Computed values

RuGaAl [P4/nmm] | r2SCAN, with independent particles | k_film(365 nm): 2.44 | film RI at 365 nm: 3.77
cubic niobium iron antimonide Nb4Fe5Sb4 [P-43m] | r2SCAN | magnetic moment: 0.16 μ_B/atom
Ta13Nb2 [P42/mnm], (301) surface | PBEsol | E_vac − E_F: 3.97 eV
monoclinic lithium iodide Li2I3 [C2/m] | r2SCAN+D4 | enthalpy of formation: -1.08 eV per atom
triclinic As4PdSe8Tl2 [P-1], temperature: 300 | Boltzmann equation in the hybrid HSE06 (remark: relaxed again to a c axis 8% longer than its try's) | HSE06-BTE average phonon linewidth normalized by frequency at 300 K: 9.18 %
orthorhombic rubidium erbium chloride Rb2ErCl5 [Pnma] | HSE06 (remark: 4f levels left out) | computed E_gap: 6.25 eV
monoclinic AlNaO5SrTi (1-10) surface [C2] | r2SCAN | γ_surf: 1.13 J/m²
orthorhombic magnesium sulfide MgS2 [Pnnm] | r2SCAN | highest Γ-point phonon frequency without LO–TO splitting: 506 cm-1 | fraction of the total IR intensity in the strongest line: 33 % | maximum IR mode intensity: 283 km/mol per formula unit | volume-normalised total infrared band strength: 14.93 km/mol per Å³
Ta5W8Cu [P4/mmm] | r2SCAN | compression modulus: 264 GPa
Cs2PbGe [P-42c] | r2SCANh | enthalpy of formation: -0.36 eV per atom
tetragonal potassium lithium telluride K5Li2Te2 [P4/nmm], compare: mixture | PBEsol against the same mixture relaxed again | PBEsol energy relative to the mixture of competing phases: 14 meV per atom
KTaSb2O6 [Pa-3] | r2SCAN | density: 5.48 g/cm^3 | cohesive energy E_c: 5.21 eV per atom
Hg2ZnTe3 [Imm2], gap: G0W0, wavelength: 248, period: 100, width: 30, height: 150 | Meep, on r2SCAN with the gap of G₀W₀@r2SCAN | extinction ratio of the wire grid at 248 nm: 39.7 dB | 248 nm transmittance as a wire-grid polarizer: 43 %
Te4I [R-3m], (02-21) surface | r2SCAN+rVV10 (remark: perhaps lowered by a distortion) | γ_surf: 0.23 J/m²
rhombohedral Ba6Cu6Pb3S32Sb2Sn6Sr3 [R3] | HSE06 | computed E_g (direct): 2.23 eV | density: 4.51 g/cm^3 | energy relative to the most stable decomposition products: 16 meV per atom
hexagonal titanium ruthenium germanide TiRuGe (21-31) surface [P-62m] | r2SCAN | γ_surf: 1.97 J/m²
orthorhombic B2C2Mg [Pbcn] | r2SCAN | r2SCAN-BTE κ_l ∥ a at 300 K: 9.55 W/m·K | κ_lat,b (300 K, BTE, r2SCAN): 44.51 W/m·K | c-axis lattice thermal conductivity at 300 K from the Boltzmann transport equation with r2SCAN: 49.18 W/m·K | thermal-conductivity-weighted median phonon mean free path at 300 K from r2SCAN BTE calculations: 18.2 nm | isotope-pure κ_ph at T = 300 K, averaged over directions (BTE, r2SCAN): 39.80 W/m·K | 4-phonon to total scattering rate ratio for heat-carrying modes (phonon BTE, r2SCAN, 300 K): 4.8 %
triclinic O16ScTi4TlZr3 [P1] | r2SCANh | mean atomic volume: 16.4 Å3/atom
tetragonal cesium manganese bromide Cs3MnBr5 [I4/mcm] | r2SCAN+U+rVV10 | modulus of rigidity: 8 GPa | Young's modulus: 20 GPa
monoclinic GaIrPtS2Te (10-1) surface [P21] | r2SCAN | γ_surf: 0.75 J/m²
triclinic Cl5CsI2 (1-11) surface [P-1] | r2SCAN+rVV10 | γ_surf: 0.14 J/m²
orthorhombic intermetallic ErGa [Cmcm] | r2SCAN+rVV10 | modulus of rigidity: 52 GPa | Young's modulus: 128 GPa
orthorhombic intermetallic RbKCdSn (031) surface [Pmmn] | r2SCAN | γ_surf: 0.35 J/m²
Sc5Tl2O2 [P4/mmm], (101) surface | r2SCAN | E_vac − E_F: 3.41 eV